DFT results

GGA-PBEsol gives U2SbN2 in I4/mmm a DOS near E<sub>F</sub> (about ±0.4 eV) of 1.581 states/eV per atom, a spin polarization near E<sub>F</sub> of 83.09 %, a G<sub>VRH</sub> of 54.08 GPa, a Hill-averaged Young's modulus of 140.4 GPa, a C<sub>11</sub> of 237.1 GPa and a C<sub>12</sub> of 78.11 GPa.
LDA predicts that ordered Al<sub>0.75</sub>Ga<sub>0.25</sub>SI in Cm has a conduction-band effective mass of 0.47 m0.
DD-r²SCANH gives B replacing C (site 1 of 3) in Ag<sub>2</sub>CO<sub>3</sub> in P-6 (1 in 6) a calculated energy separation between the highest filled and lowest empty states of 0.970 eV and a maximum local spin moment of 0.146 μ_B.
SevenNet-l3i5 (machine-learned potential) gives Bi replacing Pb in Pb<sub>2</sub>Ti<sub>6</sub>O in P-3m1 (1 in 6) a ΔE<sub>sub</sub> of -0.01 eV.